Simulation summary

Task: estimate the r2SCAN+U result for monoclinic Sr4LaFe4CrO15 (space group #8).
Answer: electron effective mass 1.50 m0

Task: estimate the r2SCAN+rVV10 result for hexagonal La3AgGeTe7 (space group #173).
Answer: electron effective mass 0.40 m0

Task: estimate the r2SCAN+rVV10 result for KBa2USe5 (space group Immm).
Answer: electron effective mass 5.80 m0

Q: What does r2SCAN+rVV10 give for tetragonal GdBiO2I2 (space group #99)?
A: The electron effective mass is 0.27 m0.

Task: estimate the r²SCAN result for cubic Na6OSI2 (space group #225).
Answer: electron effective mass 0.30 m0

Q: What does r²SCAN give for orthorhombic LiBaScS3 (space group #63)?
A: The electron effective mass is 0.58 m0.

Q: What does r²SCAN give for orthorhombic AgNb4O9(AsO4) (space group #63)?
A: The electron effective mass is 1.10 m0.

Q: What does r²SCAN give for itsiite (Ba2CaSi4B2O14)?
A: The electron effective mass is 0.56 m0.

Task: estimate the r²SCAN result for rhombohedral Na3Tl3SnO8 (space group #166).
Answer: electron effective mass 0.30 m0

Q: What does r²SCAN give for monoclinic diniobium pentoxide (space group #5)?
A: The electron effective mass is 1.20 m0.
Experimentally, Nb2O5 (α) has an electron mass of 4 m_e (oxygen-deficient, n-type, Seebeck effect).

Task: estimate the r2SCAN+rVV10 result for cubic Tl6MgI2Br6 (space group #225).
Answer: electron effective mass 0.65 m0

Task: estimate the r²SCAN result for monoclinic Cs2Rb3AtO6 (space group #12).
Answer: electron effective mass 0.79 m0

Q: What does r²SCAN give for orthorhombic BaSrLaBiO6 (space group #16)?
A: The electron effective mass is 0.56 m0.

Task: estimate the r2SCAN+rVV10 result for Ag2CdSnBr6 (space group R3).
Answer: electron effective mass 1.00 m0

Task: estimate the r2SCAN+U result for orthorhombic Y2BiFeO7 (space group #74).
Answer: electron effective mass 0.57 m0

Q: What does r2SCAN+rVV10 give for orthorhombic dicesium disulfide (space group #71)?
A: The electron effective mass is 0.69 m0.